First-principles data

When Nb₂TaC₃ (space group #71) (biaxially strained by -2% in the (001) plane) is calculated with PET-OMAD-S (machine-learned potential), the volume is 11 Å³/atom.